Calculated properties

Task: estimate the DFT (PBEsol) result for BrCoO6Sr (P312) (under uniaxial strain of -0.5% in the [0001] direction).
Answer: E_strain 0.122 meV per atom and uniaxial tensile stress (negative in compression) -0.625 GPa